Computed values

HSE run on Nb-Mn-In compound NbMn₄In [No. 216] finished: DOS within ~0.4 eV of E_F = 0.515 states/eV per atom, spin polarization near the Fermi level = -12.39 %, highest spin magnetic moment among all atomic sites = 3.636 Bohr magnetons
r²SCAN run on cobalt cadmium nitride (Co₃CdN) [No. 221], O on the N site, with 12.5% oxygen finished: DOS within ~0.4 eV of E_F = 0.672 states/eV per atom, spin polarization near the Fermi level = -70.50 %, net magnetic moment of the simulation cell (spin only) = 30.25 Bohr magnetons, highest spin magnetic moment among all atomic sites = 1.283 Bohr magnetons
rev-vdW-DF2 run on Y-Ga-Al compound Y₈GaAl₂ [No. 2] finished: DOS within ~0.4 eV of E_F = 1.083 states/eV per atom
HSE run on Ba-Zn-Ga compound Ba₃Zn₃Ga [No. 2], Zr on the Ba site (7-fold site), 1 out of 12 (remark: doubtful: this method may have relaxed the cell to another structure than the given one) finished: DOS within ~0.4 eV of E_F = 0.670 states/eV per atom
v2-sregTM run on TaWCN [No. 187] finished: DOS within ~0.4 eV of E_F = 0.183 states/eV per atom
HSEsol run on Hf4SnGe [P4/mcc], neutral H interstitial, 24-atom cell finished: DOS within ~0.4 eV of E_F = 0.298 states/eV per atom
HSE run on LaScZn2 [P4/mmm], neutral Zn interstitial, 32-atom cell finished: DOS within ~0.4 eV of E_F = 0.610 states/eV per atom
HSE06+D3(BJ) run on VSiTe [P4/nmm], Se substituting for Te, 1 in 8 finished: DOS within ~0.4 eV of E_F = 0.395 states/eV per atom
r²SCAN run on CaNiCN [P4/nmm], B substituting for N, 1 in 8 finished: DOS within ~0.4 eV of E_F = 0.323 states/eV per atom
HSE run on PdCu4Sb [F-43m], neutral N interstitial, 24-atom cell finished: DOS within ~0.4 eV of E_F = 0.237 states/eV per atom
HSE run on yttrium carbide (Y₅C) [No. 166], neutral C self-interstitial, supercell of 24 atoms finished: DOS within ~0.4 eV of E_F = 0.889 states/eV per atom
r²SCAN run on GdCu2O4 [I41/a] finished: DOS within ~0.4 eV of E_F = 0.232 states/eV per atom, spin polarization near the Fermi level = 86.50 %, highest spin magnetic moment among all atomic sites = 6.768 Bohr magnetons